When a Zn atom (with a share of the trapped electrons; neighbours O at 1.85 and 2.36 Å; nearest metal Ga at 2.39 Å; 1.89 Å from the defect) at an O vacancy (charge 0; the missing O was bonded to 2 Ga and 1 Zn; nearest metals Ga at 1.7 Å, Zn at 1.9 Å, Ga at 2.9 Å, Ga at 3.0 Å and Ga at 3.6 Å) in a-GaZnO (Ga:Zn = 1:1) is calculated with LAK ΔSCF on r²SCAN geometries (remark: not checked against measurements; a learned potential made the glass; includes a lasting rearrangement of the glass), the core-level Zn 2p binding-energy shift (relative to its element's mean in the defect-free film) is 0.75 eV.

We ran r²SCAN+rVV10 on the band of the bend of NH bonded to three Al (the lower in wavenumber of 2 such; 2 modes per cell) at the reacting site before the step N-H* + SiMe3(NMe2) → N-SiMe3* + HNMe2 on NH2/H-terminated AlN(10-10) (one NH2 on each surface Al, one H on each surface N) (in-plane cell area of 0.9 nm²) (remark: not checked against measurements) and found that its infrared intensity (per cell, field normal to the surface) is 0.2 km/mol.

When S on Sb's site in zinc-blende GaSb (F-43m) (charge +1) is calculated with r2SCAN, the Bader charge of Ga (mean over 2 atoms 2.5 Å from the defect's centre) is 0.47 e, the Bader charge of Ga (mean over 2 atoms 2.6 Å from the defect's centre) is 0.47 e and the Bader charge of Sb (mean over 11 atoms 4.3 Å from the defect's centre) is -0.31 e.

When B on Be's site next to interstitial H in wurtzite BeO (P63mc) (charge -4, C1 symmetry, local vibrational mode: the highest of 2, mainly a stretch of B-H) is calculated with HSE06 at r²SCAN's lattice (remark: the structure may be metastable in r2SCAN), the harmonic wavenumber is 2878 cm-1.